## CoPd5Si2 [Pmn2_1]
r²SCAN results
B_0: 163 GPa